First-principles data

| formula | space group | case | functional | theoretical band gap [eV] | observed |
|---|---|---|---|---|---|
| Pb2Cd2SSe3 | Pm | +1.2% shear strain between [001] and [010] | rev-vdW-DF2 | 0.49 | - |
| BaTiN2 | P4/nmm, #129 | - | LDA | 0.38 | - |
| tetragonal silicon(IV) oxide (SiO<sub>2</sub>) | #122 | - | SCAN+rVV10 | 6.47 | SiO2 (phase not stated): band gap = 9.0 eV (indirect) |
| tetragonal CaAlNbIr<sub>2</sub> | #119 | - | vdW-DF-C09 | 0.00 | - |
| orthorhombic Cu<sub>2</sub>ZnSiS<sub>2</sub>Se<sub>2</sub> | #42 | pressurized to 6 GPa | TASK | 2.18 | - |
| trigonal PtSnS<sub>2</sub>Te<sub>2</sub> | #156 | - | HISS | 0.00 | - |
| orthorhombic Al<sub>3</sub>As<sub>2</sub>Sb | #44 | biaxially strained by +4.5% in the (010) plane | HSE06 | 1.49 | - |
| Ca6AgAuIn4 | I4/mmm | - | HSE06 | 0.00 | - |
| orthorhombic K<sub>2</sub>CdTe<sub>2</sub> | #72 | - | CAM-B3LYP | 5.07 | - |
| cubic MoCu<sub>2</sub> | #227 | - | HSE06 | 0.00 | - |
| hexagonal BaRh<sub>3</sub>B<sub>2</sub> | #191 | (0001) biaxial strain, ε<sub>∥</sub> = +2%, ε<sub>⊥</sub> = 0 | HSE06 | 0.00 | - |
| monoclinic Ba<sub>2</sub>SrIn<sub>2</sub>P<sub>4</sub> | #12 | - | PBE0 | 1.77 | - |
| rhombohedral NaLaSn<sub>2</sub>O<sub>6</sub> | #146 | - | SCAN+rVV10 | 2.91 | - |
| La3Zn2Si | Cmmm | on the lattice of La3Zn2Ga | HSE06 | 0.00 | - |
| tetragonal Ta<sub>3</sub>Be<sub>2</sub> | #127 | - | PBEsol | 0.00 | band gap = 0 eV (tetragonal, a metal, no gap) |
| hexagonal dimagnesium silicide (Mg<sub>2</sub>Si) | #189 | - | PBEsol+D3 | 0.00 | Mg2Si (antifluorite, Fm-3m): band gap = 0.77 eV (0 K) |